Relaxed structures from a DFT study of S on P's site at the In core of the perfect 60° dislocation in InP (F-43m)

They can include metastable forms and reference structures, such as a clean host or a free molecule. Learned potentials proposed many of the starting structures, and made any amorphous part.

The defect in the dipole's cell (In288P287S, charge -1), relaxed in r2SCAN:
576
Lattice="19.6787 -20.5315 -0.9592 23.5939 20.5315 0.4259 0 0 16.707" pbc="T T T"
P 25.753 -0.452 -0.321
P 23.934 -3.842 -0.06
In 19.052 -2.974 -0.065
In 26.346 -2.968 -0.061
P 16.71 -3.882 0.04
P 21.711 -7.256 0.124
P 29.092 -7.179 0.134
In 24.117 -6.401 0.09
P 31.577 -3.543 0.066
P 21.512 -17.531 0.206
In 23.971 -16.656 0.202
P 24.136 -14.089 0.223
In 26.583 -13.252 0.229
P 26.643 -10.666 0.191
In 21.775 -9.815 0.199
In 29.079 -9.79 0.215
In 16.907 -6.419 0.208
In 31.517 -6.195 0.18
P 11.422 -0.632 0.239
In 16.775 -16.688 0.255
P 16.938 -14.133 0.335
In 19.336 -13.244 0.26
P 19.374 -10.688 0.261
In 14.624 -9.848 0.399
P 14.551 -7.32 0.409
In 34.21 -2.846 0.366
P 12.243 -10.708 0.539
In 12.063 -3.085 0.454
P 34.964 -0.34 0.531
In 37.442 0.414 0.541
In 9.825 -6.616 0.645
P 42.155 -0.469 0.567
P 7.411 -7.332 0.772
P 9.803 -4.128 0.803
P 37.956 2.945 0.753
In 5.359 -2.933 0.933
In 35.86 7.31 0.902
In 33.402 4.1 1.035
P 33.441 6.591 1.004
P 6.054 -0.449 1.139
In 1.329 0.466 1.098
In 31.014 10.682 1.118
In 8.582 0.388 1.164
P 9.216 2.902 1.194
P 31.065 3.224 1.161
In 28.642 7.384 1.24
P 28.609 9.904 1.243
In 11.797 3.613 1.28
P 11.774 6.26 1.256
P 26.302 6.431 1.338
In 14.188 7.216 1.322
P 14.206 9.832 1.255
P 21.485 9.811 1.348
In 16.644 10.677 1.322
In 23.883 10.69 1.32
P 23.951 13.247 1.347
P 16.726 13.26 1.311
In 26.342 14.156 1.308
In 26.441 3.884 1.403
P 19.114 6.388 1.39
In 21.519 7.248 1.385
In 19.172 14.094 1.359
P 19.405 16.655 1.415
P 26.546 16.704 1.394
In 21.861 17.544 1.427
P 14.919 -0.556 1.469
P 16.856 2.956 1.45
P 24.1 2.963 1.501
In 19.266 3.822 1.485
In 17.26 0.404 1.637
P 22.157 -0.461 1.736
P 29.307 -0.418 1.721
In 24.525 0.427 1.731
In 31.438 0.828 1.863
P 20.282 -3.849 2.043
In 22.665 -2.986 2.003
P 27.681 -3.795 2.065
In 15.501 -3.006 2.111
In 30.127 -2.882 2.1
P 25.374 -7.24 2.19
In 20.488 -6.399 2.207
In 27.797 -6.369 2.205
P 17.913 -17.57 2.334
In 20.338 -16.66 2.295
P 20.517 -14.102 2.342
In 22.936 -13.231 2.311
P 22.989 -10.665 2.289
P 30.277 -10.716 2.316
In 25.412 -9.813 2.272
P 18.109 -7.277 2.296
P 32.728 -7.15 2.292
In 15.801 -13.239 2.439
In 18.187 -9.823 2.354
In 35.2 -6.371 2.429
P 15.805 -10.7 2.475
In 13.361 -6.483 2.512
P 13.222 -3.963 2.52
P 35.393 -3.789 2.461
In 37.911 -2.985 2.543
In 11.047 -9.912 2.648
P 38.562 -0.475 2.636
P 11.014 -7.404 2.715
In 41.016 0.426 2.651
In 34.037 0.633 2.727
In 6.284 -6.444 2.881
In 8.775 -3.175 2.92
In 36.935 3.915 2.875
P 6.374 -3.909 3.003
P 34.557 3.122 3.022
P 37.008 6.442 2.97
In 32.25 7.366 3.134
P 2.467 -0.428 3.177
In 4.931 0.464 3.219
P 5.481 2.997 3.247
P 32.218 9.88 3.189
P 9.525 -0.733 3.285
In 7.991 3.801 3.277
In 29.922 4.048 3.289
P 8.104 6.387 3.281
P 29.86 6.562 3.3
In 10.569 7.195 3.331
In 27.438 10.736 3.345
In 13.004 10.758 3.326
In 13.556 0.259 3.432
P 13.137 2.842 3.391
P 15.449 6.371 3.428
In 25.11 7.281 3.43
P 17.861 9.808 3.415
P 25.063 9.832 3.408
In 20.281 10.665 3.435
P 20.364 13.229 3.444
P 27.477 13.273 3.388
In 22.779 14.111 3.441
P 27.646 3.013 3.493
In 15.553 3.784 3.506
P 22.731 6.396 3.481
In 17.873 7.233 3.467
P 23.014 16.667 3.508
In 25.432 17.593 3.491
P 20.515 2.967 3.596
In 22.898 3.84 3.577
P 18.539 -0.457 3.768
P 25.774 -0.462 3.85
In 20.913 0.424 3.787
In 28.104 0.502 3.788
P 23.937 -3.841 4.117
In 19.052 -2.974 4.111
In 26.352 -2.982 4.123
P 16.711 -3.882 4.217
P 21.713 -7.253 4.301
P 29.091 -7.183 4.312
In 24.12 -6.401 4.268
P 31.58 -3.563 4.257
P 21.512 -17.527 4.376
In 16.797 -16.684 4.443
In 23.971 -16.654 4.375
P 24.137 -14.087 4.398
In 26.583 -13.252 4.404
In 19.342 -13.24 4.439
P 19.378 -10.684 4.438
P 26.642 -10.666 4.367
In 21.778 -9.813 4.377
In 29.078 -9.794 4.392
In 16.906 -6.42 4.385
In 31.52 -6.215 4.361
P 11.421 -0.634 4.416
P 16.947 -14.129 4.515
In 14.62 -9.853 4.577
P 14.551 -7.323 4.586
In 12.062 -3.088 4.63
In 34.212 -2.891 4.554
P 12.242 -10.72 4.717
P 42.174 -0.47 4.717
In 37.487 0.425 4.748
In 9.824 -6.62 4.823
P 35.019 -0.415 4.789
P 7.41 -7.34 4.95
P 37.994 2.953 4.946
P 9.803 -4.132 4.98
In 5.357 -2.932 5.109
In 35.849 7.294 5.077
In 33.441 4.034 5.152
P 33.439 6.547 5.197
P 6.045 -0.447 5.317
In 8.575 0.387 5.341
In 1.341 0.469 5.262
In 31.014 10.673 5.299
P 9.212 2.902 5.371
P 31.085 3.177 5.36
P 11.772 6.258 5.433
In 28.663 7.34 5.412
P 14.205 9.83 5.43
P 28.616 9.869 5.414
In 11.795 3.612 5.456
P 26.311 6.416 5.511
In 14.187 7.215 5.499
P 21.481 9.813 5.526
In 16.643 10.674 5.494
In 23.879 10.693 5.5
P 16.725 13.256 5.478
P 23.948 13.251 5.526
In 19.171 14.095 5.531
In 26.338 14.162 5.484
P 14.918 -0.557 5.645
P 16.855 2.956 5.627
In 26.466 3.868 5.59
P 19.112 6.389 5.567
In 21.516 7.25 5.564
P 19.406 16.657 5.585
P 26.543 16.71 5.571
In 21.863 17.546 5.601
P 24.115 2.96 5.674
In 19.264 3.824 5.664
In 17.258 0.404 5.812
P 22.165 -0.46 5.906
P 29.335 -0.419 5.917
In 24.536 0.424 5.905
P 20.283 -3.848 6.219
P 27.683 -3.799 6.249
In 22.667 -2.986 6.181
In 31.461 0.817 6.237
In 15.499 -3.006 6.287
In 30.13 -2.89 6.293
In 25.414 -9.813 6.449
P 25.375 -7.24 6.368
In 20.488 -6.398 6.383
In 27.799 -6.373 6.386
P 17.943 -17.566 6.517
In 20.358 -16.656 6.475
P 20.525 -14.098 6.52
In 22.942 -13.228 6.488
P 22.992 -10.663 6.466
P 30.275 -10.721 6.494
In 18.188 -9.823 6.531
P 18.109 -7.276 6.473
P 32.727 -7.162 6.475
In 15.8 -13.24 6.615
In 35.204 -6.401 6.606
P 35.406 -3.832 6.636
P 15.806 -10.701 6.652
In 13.359 -6.485 6.688
P 13.221 -3.964 6.697
In 37.917 -2.996 6.721
In 11.044 -9.918 6.823
P 38.649 -0.502 6.792
In 41.075 0.43 6.813
P 11.014 -7.409 6.892
In 34.101 0.642 6.958
In 6.284 -6.446 7.056
In 8.774 -3.176 7.096
In 36.932 3.908 7.054
P 37.01 6.438 7.146
P 6.374 -3.91 7.178
P 34.549 3.139 7.223
In 32.253 7.348 7.311
P 2.454 -0.421 7.358
In 4.921 0.466 7.399
P 5.474 2.998 7.424
P 32.218 9.866 7.368
P 9.525 -0.733 7.459
In 7.986 3.8 7.454
In 29.954 4.005 7.509
P 8.102 6.385 7.458
P 29.867 6.528 7.484
In 10.567 7.192 7.508
In 13.002 10.749 7.505
In 27.438 10.734 7.503
In 13.556 0.259 7.609
P 13.136 2.843 7.568
P 15.448 6.373 7.605
In 17.872 7.237 7.644
In 25.115 7.272 7.602
P 17.857 9.813 7.593
P 25.065 9.826 7.58
In 20.278 10.669 7.612
P 20.358 13.235 7.622
P 27.477 13.271 7.556
In 22.775 14.117 7.619
P 27.658 2.993 7.678
In 15.553 3.785 7.682
In 22.905 3.837 7.75
P 22.733 6.393 7.654
P 23.008 16.674 7.687
In 25.428 17.598 7.669
P 20.52 2.968 7.769
P 18.537 -0.458 7.94
P 25.764 -0.468 8.026
In 20.911 0.423 7.955
In 28.104 0.475 7.989
P 23.934 -3.845 8.294
In 19.051 -2.974 8.287
In 26.349 -2.985 8.307
In 24.118 -6.404 8.446
P 16.71 -3.882 8.393
P 31.586 -3.568 8.438
P 26.642 -10.668 8.545
P 21.711 -7.255 8.478
P 29.09 -7.186 8.492
In 31.519 -6.215 8.542
P 21.512 -17.528 8.564
In 16.81 -16.681 8.618
In 23.971 -16.655 8.557
P 24.136 -14.088 8.577
In 26.583 -13.253 8.583
In 19.347 -13.239 8.615
P 19.379 -10.684 8.614
In 21.778 -9.814 8.553
In 29.078 -9.796 8.57
In 16.905 -6.421 8.561
P 11.42 -0.634 8.592
P 16.955 -14.127 8.688
In 34.226 -2.92 8.721
In 14.618 -9.855 8.752
P 14.55 -7.325 8.763
In 12.062 -3.087 8.806
P 12.241 -10.725 8.893
P 35.205 -0.507 8.886
P 42.159 -0.462 8.92
In 37.607 0.417 8.9
In 9.824 -6.618 8.997
P 7.411 -7.339 9.125
P 38.015 2.955 9.12
P 9.803 -4.13 9.155
In 35.841 7.288 9.248
In 5.357 -2.931 9.284
In 33.407 4.015 9.35
P 33.434 6.535 9.383
P 6.045 -0.446 9.492
In 8.575 0.387 9.515
In 1.331 0.469 9.453
P 9.212 2.902 9.547
In 31.015 10.674 9.472
P 31.074 3.126 9.602
In 11.795 3.612 9.633
P 11.771 6.259 9.61
In 28.651 7.365 9.563
P 14.205 9.83 9.611
P 28.611 9.889 9.577
P 19.113 6.39 9.742
P 26.312 6.408 9.683
In 14.187 7.215 9.677
In 21.519 7.249 9.737
P 21.483 9.812 9.7
In 16.643 10.675 9.678
In 23.881 10.692 9.671
P 16.722 13.257 9.67
P 23.948 13.251 9.699
In 19.167 14.095 9.713
In 26.34 14.158 9.656
P 26.543 16.707 9.745
P 14.92 -0.555 9.822
P 16.856 2.956 9.802
P 24.117 2.961 9.849
In 19.265 3.823 9.837
In 26.477 3.855 9.772
P 19.404 16.658 9.771
In 21.86 17.552 9.783
In 17.262 0.404 9.988
P 22.147 -0.465 10.076
P 29.32 -0.425 10.101
In 24.513 0.423 10.071
P 20.279 -3.851 10.396
P 27.677 -3.807 10.428
In 22.663 -2.989 10.357
P 25.37 -7.247 10.546
In 15.501 -3.004 10.463
In 30.121 -2.871 10.463
P 22.988 -10.668 10.644
In 25.411 -9.817 10.627
P 18.107 -7.277 10.649
In 20.486 -6.4 10.56
In 27.792 -6.376 10.565
In 31.486 0.742 10.551
P 17.928 -17.568 10.707
In 20.347 -16.66 10.66
P 20.52 -14.102 10.7
In 22.938 -13.232 10.667
P 30.276 -10.719 10.672
In 18.187 -9.824 10.706
P 32.725 -7.154 10.658
In 15.804 -13.24 10.786
P 15.806 -10.701 10.827
In 35.199 -6.385 10.798
P 35.393 -3.812 10.84
In 13.362 -6.481 10.864
P 13.222 -3.961 10.873
In 37.907 -2.987 10.9
In 11.046 -9.908 10.993
P 38.609 -0.489 11.031
In 41.044 0.427 11.024
In 34.157 0.548 10.951
P 11.015 -7.402 11.067
In 6.284 -6.442 11.229
In 36.927 3.906 11.218
In 8.775 -3.176 11.272
P 37.015 6.435 11.313
P 6.373 -3.907 11.353
P 34.568 3.074 11.382
P 2.459 -0.425 11.538
In 32.246 7.362 11.48
P 32.222 9.879 11.546
P 9.526 -0.733 11.634
In 4.925 0.465 11.576
P 5.479 2.996 11.603
In 7.989 3.8 11.632
In 29.93 4.098 11.643
P 8.103 6.385 11.636
P 13.137 2.843 11.744
P 29.841 6.607 11.651
In 10.568 7.194 11.686
In 27.439 10.733 11.679
In 13.002 10.756 11.685
P 27.477 13.272 11.732
In 13.557 0.26 11.785
P 15.45 6.372 11.782
P 22.734 6.393 11.828
In 17.874 7.234 11.821
In 25.116 7.275 11.769
P 17.86 9.81 11.772
P 25.065 9.828 11.753
In 20.281 10.667 11.788
P 20.361 13.232 11.799
In 22.777 14.114 11.795
In 25.43 17.594 11.845
P 20.516 2.967 11.944
P 27.673 2.981 11.857
In 15.554 3.784 11.859
In 22.901 3.835 11.922
P 23.01 16.672 11.863
P 18.538 -0.457 12.119
In 20.913 0.422 12.135
In 28.048 0.429 12.146
P 25.704 -0.48 12.196
P 23.926 -3.853 12.47
In 19.052 -2.974 12.464
In 26.338 -2.986 12.479
In 24.113 -6.41 12.622
P 16.71 -3.881 12.57
P 31.579 -3.544 12.613
P 21.515 -17.531 12.74
In 23.973 -16.656 12.734
P 26.642 -10.667 12.723
In 21.773 -9.819 12.731
In 29.078 -9.791 12.747
P 21.706 -7.261 12.655
P 29.091 -7.181 12.669
In 16.908 -6.418 12.738
In 31.515 -6.191 12.72
In 16.781 -16.69 12.803
P 24.137 -14.089 12.755
In 26.584 -13.252 12.76
In 19.338 -13.245 12.793
P 19.373 -10.689 12.791
P 11.42 -0.632 12.768
P 16.941 -14.135 12.867
In 14.625 -9.847 12.927
P 14.552 -7.319 12.939
In 34.217 -2.837 12.909
In 12.062 -3.085 12.983
P 12.245 -10.705 13.066
P 42.167 -0.472 13.103
In 37.448 0.393 13.114
In 9.825 -6.616 13.174
P 34.995 -0.372 13.164
P 7.41 -7.33 13.301
P 9.803 -4.128 13.333
P 37.972 2.931 13.297
In 33.404 4.06 13.417
In 35.86 7.315 13.403
In 5.358 -2.932 13.461
In 31.401 0.803 13.509
In 1.336 0.465 13.632
P 33.456 6.562 13.555
In 31.011 10.685 13.645
P 6.048 -0.447 13.67
In 8.578 0.388 13.693
P 9.214 2.902 13.725
P 31.053 3.318 13.759
In 11.797 3.613 13.81
P 11.773 6.259 13.787
In 28.64 7.38 13.753
P 14.206 9.831 13.787
P 28.607 9.902 13.764
In 23.883 10.691 13.847
P 16.725 13.257 13.848
In 26.342 14.156 13.833
In 26.459 3.865 13.91
P 19.115 6.388 13.919
P 26.304 6.417 13.858
In 14.188 7.216 13.854
In 21.52 7.249 13.913
P 21.485 9.812 13.877
In 16.644 10.675 13.854
P 23.95 13.249 13.876
In 19.17 14.094 13.89
P 19.403 16.655 13.945
P 26.545 16.706 13.922
P 14.92 -0.555 13.999
P 16.856 2.956 13.979
P 24.107 2.96 14.025
In 19.266 3.822 14.014
In 21.86 17.544 13.959
In 17.262 0.404 14.166
P 22.147 -0.465 14.264
P 29.294 -0.376 14.283
In 24.514 0.422 14.264
In 22.661 -2.99 14.533
P 20.278 -3.853 14.573
P 27.679 -3.793 14.599
In 15.501 -3.004 14.64
In 30.108 -2.815 14.62
P 25.372 -7.242 14.722
In 20.484 -6.403 14.737
In 27.794 -6.364 14.738
In 20.346 -16.661 14.832
In 22.937 -13.232 14.843
P 22.988 -10.667 14.82
P 30.277 -10.717 14.848
In 25.411 -9.814 14.803
P 18.105 -7.281 14.826
P 32.727 -7.151 14.827
P 17.926 -17.574 14.875
P 20.519 -14.103 14.875
In 18.183 -9.829 14.884
In 15.794 -13.247 14.964
P 15.799 -10.707 15.005
In 13.362 -6.48 15.041
In 35.199 -6.375 14.969
P 35.392 -3.803 15.004
P 13.221 -3.96 15.05
In 37.906 -2.996 15.077
In 11.046 -9.909 15.173
P 11.015 -7.402 15.245
P 38.594 -0.495 15.185
In 41.031 0.422 15.19
In 33.617 0.56 15.241
In 6.284 -6.442 15.409
In 8.776 -3.175 15.45
In 36.947 3.927 15.386
P 6.375 -3.907 15.531
P 36.985 6.446 15.49
S 34.502 3.146 15.561
In 32.23 7.373 15.641
P 2.461 -0.428 15.717
P 32.218 9.887 15.716
P 9.528 -0.733 15.812
In 4.928 0.463 15.755
P 5.479 2.995 15.78
In 7.99 3.8 15.808
In 29.882 4.1 15.825
P 8.104 6.386 15.813
P 29.833 6.609 15.845
P 13.138 2.844 15.921
In 10.569 7.195 15.862
In 25.113 7.277 15.949
P 17.861 9.81 15.949
P 25.065 9.83 15.932
In 27.436 10.739 15.865
In 13.003 10.759 15.859
P 27.477 13.275 15.913
In 13.558 0.26 15.963
P 27.626 3.027 16.032
In 15.555 3.785 16.036
P 15.451 6.372 15.959
P 22.732 6.395 16.008
In 17.875 7.234 15.998
In 20.282 10.666 15.965
P 20.364 13.231 15.976
In 22.78 14.111 15.972
P 23.012 16.668 16.04
In 25.432 17.591 16.022
P 20.516 2.966 16.123
In 22.899 3.838 16.098
P 18.537 -0.458 16.299
In 20.911 0.422 16.318
In 28.086 0.514 16.3
